At the rev-vdW-DF2//r2SCAN+rVV10 level, the reaction SiH2Br2(g) → SiH2Br* + Br* (dissociative adsorption) at two bonded surface atoms (bare Si and bare Si) on otherwise H-terminated Si(110) (periodic cell with a 1.25 nm² cross section) (remark: r2SCAN+rVV10 missed its lab check on barriers) shows an activation barrier (from the adsorbed state) of 0.03 eV, a transition-state energy (relative to the separated reactants) of -0.52 eV, a reverse barrier of 1.90 eV and an overall barrier (largest rise from any state to a later one) of 0.03 eV.
At the rev-vdW-DF2//r2SCAN+rVV10 level, the reaction NH3(g) → NH2* + H* (dissociative adsorption) at the two atoms of one dimer (bare Ge and bare Ge) on clean Si(001)-2×1 (2.36 nm² cell) (remark: r2SCAN+rVV10 missed its lab check on barriers; the adsorbed state is at another site) shows an activation barrier (from the adsorbed state) of 1.70 eV.
According to RPBE//r2SCAN+rVV10, the reaction Hthd → C11H19O2* + H* (by C-H scission, with the H going to the surface's N; Hthd = 2,2,6,6-tetramethyl-3,5-heptanedione (enol)) on bare (100) face of TiN (lateral cell area: 1.78 nm²) (remark: r2SCAN+rVV10 missed its lab check on barriers) has an activation barrier (from the adsorbed state) of 1.75 eV and a transition-state energy (relative to the separated reactants) of 2.29 eV.
At the optB88-vdW//r2SCAN+rVV10 level, the reaction OH* + toluidine → C7H8N* + H2O (toluidine = p-toluidine) on amorphous HfO2 with 6.7 OH per nm² (1.19 nm² cell) (remark: r2SCAN+rVV10 missed its lab check on barriers; one patch of a glass that a learned potential made) shows an activation barrier (from the adsorbed state) of 1.13 eV and a transition-state energy (relative to the separated reactants) of -0.45 eV.
According to ωB97M-V//r2SCAN+rVV10, the etch step *Al + *OH + HF(g) + HF(g) → *Al-F + HF(g) + H2O(g) (HF turning OH into H2O, with a second HF as the proton's relay) on a-Al₂O₃ surface, OH coverage 7.2 nm⁻² (lateral cell area of 1.11 nm²) (remark: not checked against measurements; one patch of a glass that a learned potential made; other bonds change too; the surface is metastable, as it has a lower form) has an activation barrier (from the adsorbed state) of 0.42 eV.
According to r2SCAN+rVV10, the etch step XeF2(g) → F (on 3 Cu) + XeF (on 2 Cu) (XeF2 breaking its Xe-F bond) on bare Cu(111) surface (lateral cell area of 0.88 nm²) (remark: not checked against measurements; no saddle was found) has an activation barrier (from the start of the path) of 0.00 eV.
At the ωB97M-V//r2SCAN+rVV10 level, the reaction O-H* + O-GaMe2* → (O)2GaMe* + CH4 (later ligand exchange; following O-H* + GaMe3 → O-GaMe2* + CH4; the grafted Ga is bonded to one O and one OH of the surface) on amorphous SiO₂ with 4.1 OH groups per square nanometer (1.45 nm² slab cell) (remark: r2SCAN+rVV10 missed its lab check on barriers; one patch of a glass that a learned potential made) shows an activation barrier of 1.42 eV and a reverse barrier (from the adsorbed products) of 1.62 eV.
At the HSE06-D3(BJ)//r2SCAN+rVV10 level, the etch step PF3(g) → F (on 1 Ti) + PF2 (on 1 O and 1 Ti) (PF3 breaking its P-F bond) on uncovered (110) surface of TiO₂ in the rutile structure (lateral cell area of 1.15 nm²) (remark: not checked against measurements; sensitive to the slab's thickness) shows an activation barrier (from the adsorbed state) of 0.94 eV, a transition-state energy (relative to the separated reactants) of 0.34 eV, a reverse barrier of 2.03 eV and an overall barrier (largest rise from any state to a later one) of 0.94 eV.